Simulation summary

[r2SCAN+rVV10] KLaTe2 (R-3m, rhombohedral): elastic constant (C11) = 56.9 GPa, elastic constant (C12) = 16.1 GPa, elastic constant (C13) = 18.7 GPa, elastic constant (C33) = 39.5 GPa, elastic constant (C44) = 20.1 GPa, elastic constant (C14) = 8.4 GPa
[DFT-r2SCAN] NbRuRhZn (F-43m, cubic), 99Ru Mössbauer resonance: isomer shift against Ru metal (Ru) = -0.33 mm/s, quadrupole coupling (Ru) = 0.00 mm/s